DFT results

Q: What does PBEsol ΔSCF on r2SCAN+rVV10 geometries give for an O atom (bonded to C, and to Ru of the surface; one of 2 alike) of intact adsorbed dicobalt hexacarbonyl tert-butylacetylene on RuAl(110) (clean surface) (adsorbed at an areal density of 1.00/nm²) (remark: not checked against measurements; partly dissociated, with a bond stretched by over 18%; at best metastable, as a reacted form is lower)?
A: The ΔE$_{B}$(O 1s) + Φ(adsorbate-free surface), relative to gaseous Co2(CO)6(HC≡CtBu), O bonded to C is -3.78 eV.

Q: What does HSE06 ΔSCF give for an O atom (bonded to 2 Si at 1.64 to 1.65 Å with an angle of 153°; 3.9 Å from the defect's centre; 0.3 Å into the Si from the interface) at a Si dangling bond (backed by three Si, a model of the Pb1 centre) with added S (charge 0; spin moment 1 μB; 0.3 Å into the Si from the interface) in a stack of SiO2 on Si(001) (remark: atoms' shifts narrowly missed their lab check; one small model of the interface; the mean of any spin-split line; includes this model's interface dipole)?
A: The O 1s binding energy shift relative to the average inside the defect-free amorphous SiO$_{2}$ is -1.38 eV.

Q: What does HSE06 ΔSCF give for an O atom (bonded to 3 Ga at 1.96 to 2.02 Å and 1 In at 2.24 Å; 3.0 Å from the defect's centre; 6.3 Å into the amorphous InGa3Zn2O8 from the other interface) at interstitial O (charge -2; 6.5 Å into the amorphous InGa3Zn2O8 from the interface) in a stack of amorphous InGa$_{3}$Zn$_{2}$O$_{8}$ capped with amorphous Al$_{2}$O$_{3}$ (remark: atoms' shifts narrowly missed their lab check; one small model of the interface; includes a wider rearrangement of the stack; atoms move off their sites)?
A: The O 1s binding energy shift relative to the average inside the defect-free amorphous InGa$_{3}$Zn$_{2}$O$_{8}$ is -1.10 eV.

Q: What does r2SCAN ΔSCF give for an added O atom (bonded to 1 Al at 1.86 Å and 2 Hf at 2.02 to 2.20 Å; 1.9 Å into the monoclinic HfO2(001) from the electrode's outer plane) at interstitial O (1.9 Å into the monoclinic HfO2(001) from the electrode's outer plane) in a stack of Ti$_{3}$AlC(001)/m-HfO$_{2}$(001)/Ti$_{3}$AlC(001) stack (remark: atoms' shifts narrowly missed their lab check; one small model of the interface; the stack's own moments are left out; the shift's zero is unsure by a few tenths of an eV)?
A: The O 1s binding energy minus its mean over atoms 3 to 5.5 Å from the metal in monoclinic HfO$_{2}$(001) without the defect is -0.85 eV.

Task: estimate the PBEsol ΔSCF on HSE06 geometries result for an O atom (bonded to 2 Ga at 1.78 to 1.95 Å and 1 Al at 1.94 Å; 3.9 Å from the defect's centre; 0.8 Å into the amorphous InGaZnO4 from the interface) at an O vacancy with added 2 H (charge +2; 1.7 Å into the amorphous InGaZnO4 from the interface) in a stack of amorphous InGaZnO$_{4}$ capped with amorphous Al$_{2}$O$_{3}$ (remark: atoms' shifts narrowly missed their lab check; one small model of the interface).
Answer: E$_{B}$(O 1s, with defect) − E$_{B}$(O 1s, same atom without defect) 0.87 eV, O 1s ΔBE, initial-state part (with defect minus without, same atom) 0.94 eV and final-state component of the O 1s CLS vs. the same atom in the defect-free cell -0.07 eV

Q: What does LAK ΔSCF on r2SCAN geometries give for an O atom (neighbours Ga at 1.89 Å (which has 4 O), Ga at 1.91 Å (5 O), Ga at 1.98 Å (5 O), Zn at 2.12 Å (4 O); 3.74 Å from the defect) at an O vacancy (charge +2; the missing O was bonded to 2 Ga and 1 Zn; nearest metals Zn at 2.2 Å, Ga at 2.9 Å, Ga at 3.4 Å, Ga at 3.4 Å and Zn at 3.4 Å) in amorphous GaZnO_x (Ga/Zn = 2/1) (remark: not checked against measurements; a learned potential made the glass; includes a lasting rearrangement of the glass; without the cell's charged background, about 0.2 eV higher per unit of positive charge)?
A: The E$_{B}$(O 1s) − ⟨E$_{B}$(O 1s, defect-free film)⟩ is -0.03 eV.

Task: estimate the PBEsol ΔSCF on HSE06 geometries result for an O atom (bonded to 4 Hf at 2.11 to 2.33 Å; 1.9 Å into the amorphous HfO2 from the SiO2/HfO2 interface nearest the channel's upper face) in a stack of HfO2/SiO2 on Si0.5Ge0.5(001) strained to Si (remark: atoms' shifts narrowly missed their lab check; one small model of the interface; the alloy is an ordered stand-in; a final state kept from drawing electrons into an empty level; includes this model's interface dipole).
Answer: O 1s XPS chemical shift referenced to the mean line in the interior of the amorphous SiO$_{2}$ above the channel -1.20 eV, initial-state contribution to the O 1s core-level shift relative to the mean line position inside the amorphous SiO$_{2}$ on the upper face of the channel 0.05 eV and total minus initial-state O 1s core-level shift, both relative to the mean line inside the amorphous SiO$_{2}$ on the channel's upper face -1.25 eV

Task: estimate the HSE06 ΔSCF on r2SCAN geometries result for an O atom (neighbours Ga at 1.82 Å (which has 4 O), Ga at 1.86 Å (4 O), In at 2.23 Å (6 O)) in amorphous InGaO_x (In/Ga = 1/5) (quenched structure 3, no defects) (remark: not checked against measurements; a learned potential made the glass).
Answer: E$_{B}$(O 1s) − ⟨E$_{B}$(O 1s, defect-free film)⟩ 0.12 eV

Task: estimate the HSE06 ΔSCF result for an O atom (bonded to 1 C at 1.42 Å and 1 Si at 1.62 Å with an angle of 138°; 3.0 Å from the defect's centre; 0.6 Å into the amorphous SiO2 from the interface at the C face (000-1) of 4H-SiC) at interstitial H (charge +1; 0.2 Å into the amorphous SiO2 from the interface at the C face (000-1) of 4H-SiC) in a stack of nitrided SiO2 on the polar faces of 4H-SiC (remark: atoms' shifts narrowly missed their lab check; one small model of the interface).
Answer: O 1s binding energy shift relative to the average inside the defect-free amorphous SiO$_{2}$ 0.19 eV

Task: estimate the r2SCAN ΔSCF on r2SCAN+rVV10 geometries result for an O atom (in HO3Ru; bonded to H and Ru, and to Ge of the surface) of reacted RuO4 (split into GeHO3Ru (with GeH from the slab, on Ge) and O (on Ge)) on dimerized Ge(100) (2×1) with a monolayer of H, one on each dimer atom (adsorbed at an areal density of 0.78/nm²) (remark: not checked against measurements; other products may be lower; less sure, as electrons probably drifted into a level that the hole pulls down).
Answer: ΔBE(O 1s) vs. O bonded to Ru in RuO$_{4}$(g) -3.37 eV and final-state term of ΔBE(O 1s) vs. gas-phase RuO$_{4}$ (reference O bonded to Ru) -1.60 eV

Q: What does r2SCAN ΔSCF give for an O atom (of a hydroxyl; neighbours Zn at 1.99 Å (which has 4 O), In at 2.22 Å (4 O), Zn at 2.42 Å (5 O); H at 0.978 Å; 0.98 Å from the defect) at interstitial H (charge -1; as a hydroxyl; nearest metals Zn at 2.5 Å, In at 2.5 Å, Zn at 2.6 Å, In at 2.7 Å and Zn at 2.7 Å) in amorphous In-Zn oxide (In:Zn = 1:3) (remark: a learned potential made the glass; it may ionize in a larger cell; metals trap two of the electrons, and in HSE06 such forms are almost never as stable as charge +1; without the cell's charged background, about 0.2 eV higher per unit of positive charge)?
A: The E$_{B}$(O 1s) − ⟨E$_{B}$(O 1s, defect-free film)⟩ is 0.34 eV.

Q: What does r2SCAN ΔSCF give for an O atom (neighbours In at 2.06 Å (which has 5 O), In at 2.12 Å (5 O), In at 2.20 Å (6 O); 2.85 Å from the defect) at interstitial H (charge -1; as H on metal; nearest metals In at 2.0 Å, In at 2.1 Å, In at 2.8 Å, In at 3.0 Å and Zn at 3.0 Å) in amorphous InZnO_x (In/Zn = 2/1) (remark: not checked against measurements; a learned potential made the glass; usually not the lowest form at this charge; includes a lasting rearrangement of the glass; without the cell's charged background, about 0.2 eV higher per unit of positive charge)?
A: The E$_{B}$(O 1s) − ⟨E$_{B}$(O 1s, defect-free film)⟩ is -0.43 eV.

Task: estimate the PBEsol ΔSCF on r2SCAN geometries result for La on Zr's site next to Ti on Zr's site in monoclinic ZrO2 (space group P21/c) (charge -1, atom: O with 3 Zr at 2.04 to 2.13 Å, 2.8 Å from the defect) (remark: such values missed their lab check).
Answer: O 1s binding energy shift with respect to the corresponding site in the pristine bulk -0.79 eV and O 1s BE shift referenced to the mean over O sites in the pristine host -0.57 eV

Q: What does r2SCAN ΔSCF give for a hydroxyl's O at an O vacancy holding two H (charge +2) in amorphous GaZnO_x (Ga/Zn = 5/1) (remark: a learned potential made the glass; without the cell's charged background, about 0.2 eV higher per unit of positive charge)?
A: The mean O 1s core-level binding-energy shift over 8 sites (relative to the O mean in the defect-free film) is 1.49 eV, the E$_{b}$(O 1s, lowest of 8 sites) − E$_{b}$(O 1s, defect-free film mean) is 0.91 eV and the shift in O 1s core-electron binding energy (ΔCEBE) from the O average of the film without defects, maximum of 8 sites is 2.11 eV.

Q: What does r2SCAN ΔSCF give for a Hf$_\text{Al}$-V$_\text{La}$ pair in rhombohedral LaAlO$_{3}$ (space group R-3c) (charge -2, atom: O with 2 Al at 1.87 to 1.88 Å and 3 La at 2.59 to 2.66 Å, 2.7 Å from the defect) (remark: such values missed their lab check)?
A: The O 1s core-level binding energy shift from the defect-free crystal is -0.51 eV, the initial-state O 1s binding-energy shift with respect to the pristine crystal is -0.59 eV and the final-state relaxation contribution to the O 1s BE shift from the perfect-lattice value is 0.08 eV.

Task: estimate the PBEsol ΔSCF on r2SCAN geometries result for a Ge$_\text{Y}$-V$_\text{O}$ pair in cubic Y$_{2}$O$_{3}$ (space group Ia-3) (charge +3, on the Y site with 6 O at 2.25 to 2.33 Å, atom: O with 1 Ge at 1.81 Å and 3 Y at 2.37 to 2.72 Å, 1.8 Å from the defect) (remark: such values missed their lab check).
Answer: O 1s core-level binding energy shift from the defect-free crystal 1.74 eV